Computed values

Formula; Space group; Functional; Volume [Å³/atom]
Mg₃NbO₄N; P1; r2SCAN meta-GGA; 10.9